First-principles data

HSE06 ΔSCF on r²SCAN geometries run on ordered Hf₀.₅Zr₀.₅O₂ (Pc), magnesium–tungsten defect pair (Mg_Hf–W_Hf), polar orthorhombic phase, Hf and Zr in alternate (001) planes, charge 0, atom: Mg with 7 O at 2.04 to 2.44 Å, part of the defect (remark: such values missed their lab check, which had only other elements; the frozen core may make Mg's shifts 10 to 20% too large) finished: ΔEB(Mg 2p) relative to Mg_Hf (q = -2) = 0.38 eV
HSE06 ΔSCF on r²SCAN geometries run on zinc-blende GaAs (F-43m), Mg on Ga's site next to Sn on Ga's site, charge 0, atom: Mg with 4 As at 2.53 to 2.55 Å, part of the defect (remark: such values missed their lab check, which had only other elements; one k-point can split like atoms by about 0.3 eV; the frozen core may make Mg's shifts 10 to 20% too large) finished: ΔEB(Mg 2p) relative to Mg_Ga (q = -1) = 0.28 eV
PBEsol ΔSCF on r²SCAN geometries run on 4H-SiC (P63mc), As on Si's site next to Mg on Si's site, 4H polytype, charge -1, on the Si site with 4 C at 1.88 to 1.89 Å, atom: Mg with 4 C at 2.07 to 2.09 Å, part of the defect (remark: such values missed their lab check, which had only other elements; the frozen core may make Mg's shifts 10 to 20% too large) finished: ΔEB(Mg 2p) relative to Mg_Si (q = -2) = 0.40 eV
PBEsol ΔSCF on r²SCAN geometries run on carbon (Fd-3m), arsenic–magnesium defect pair (As_C–Mg_C), charge -1, atom: Mg with 9 C at 1.82 to 2.25 Å and 1 As at 2.16 Å, part of the defect (remark: such values missed their lab check, which had only other elements; one k-point can split like atoms by about 0.3 eV; the frozen core may make Mg's shifts 10 to 20% too large) finished: ΔEB(Mg 2p) relative to Mg_C (q = -2) = 2.55 eV